At the r2SCAN level, Al3Ga2NP4 in P1 shows a mixing energy relative to Al$_5$NP$_4$ and Ga$_5$NP$_4$ in the I$\bar{4}$ structure of -22.31 meV per atom.